formula; space group; case; functional; remark; result
La2Ru3RhGe4; P-4m2, No. 115; neutral missing Ge atom (next to 1 Ge and 4 Ru), supercell of 30 atoms; r2SCAN meta-GGA; -; near-Fermi-level density of states (DOS, window half-width ≈ 0.4 eV) 0.546 states/eV per atom
Sr2AgGa; P4/mmm, No. 123; neutral Ag on the Ga site, 32-atom simulation cell, with respect to the elemental phases; HSE06 hybrid DFT; doubtful: it includes the strain energy of another functional's geometry; ΔE_f 0.10 eV
Ni2In3; P-3m1, No. 164; Sc on the Ni site, doped with 5.56% scandium; WC; -; near-Fermi-level density of states (DOS, window half-width ≈ 0.4 eV) 0.370 states/eV per atom
Sc9Ga3O2; P-3m1, No. 164; neutral missing Sc atom (13-fold site), 28-atom simulation cell, with respect to the elemental phases; DFT (PBEsol); -; ΔE_f 1.32 eV
LaYO3; R-3, No. 148; (0001) surface, 10.2 Å thick; SG4; -; IP 2.74 eV
Ga2AlN2P; Imm2; -; PET-MAD-S 1.6 (machine-learned potential); -; E_form -0.64 eV atom⁻¹
AgNi5Se8; I-4m2, No. 119; neutral Ag on the Ni site (6-fold site), supercell of 28 atoms; SG4; -; near-Fermi-level density of states (DOS, window half-width ≈ 0.4 eV) 0.680 states/eV per atom
Ti4NiGaN2; P-6m2, No. 187; (11-20) surface, 5.9 Å thick; DFT (PBEsol); -; near-Fermi-level density of states (DOS, window half-width ≈ 0.2 eV) 0.656 states/eV per atom
Sc4PdZnAl2; R-3m; neutral Zn vacancy, 32-atom cell, from the pure elements; r2SCAN meta-GGA; -; ΔE_f 1.80 eV
GaAlB2As4; Amm2; Hg substituting for Ga, 1 in 4; r2SCAN meta-GGA; -; "unit cell dimension a 3.635 Å; lattice constant b 7.302 Å; length of lattice vector c 10.99 Å; average of the 4 shortest interatomic distances from the doping site 2.541 Å; lattice volume change on a per-atom basis 0.986 %"
Fe3Co4NiB4; Cm, No. 8; Ru on the Fe site (next to 4 B, 5 Co, 3 Fe and 3 Ni), substitution level 1/9; DFT (PBEsol); -; substitution energy E_sub 0.71 eV
Sn2OFBr; Cmme, No. 67; -; r2SCAN+D3(BJ)-ATM; -; mean atomic volume 20.2 Å^3/atom
delta-WN; P-6m2, No. 187; -; r2SCAN meta-GGA; -; near-Fermi-level density of states (DOS, window half-width ≈ 0.4 eV) 0.500 states/eV per atom
VCo4Al5; P4/mmm; neutral V vacancy, 40-atom cell, from the pure elements; r2SCAN meta-GGA; -; ΔE_f 1.64 eV
Ba5Ca; Amm2, No. 38; -; DFT-LDA; doubtful: it relaxed to a cell whose proportions differ from the given one's by over 8%; mean atomic volume 45.7 Å^3/atom
Ta2VO6; P42/mnm; -; Hartree-Fock; not the ground state; maximum site-projected spin moment 2.523 μ_B